Computed values

When Sn3TiC4 (P3m1) is calculated with DFT (PBEsol), the static εr is 16.6.
We ran DFT (PBEsol) on LuTaN2 (P63/mmc) and found that its density of states within about 0.2 eV of the Fermi energy is 0.024 states/eV per atom.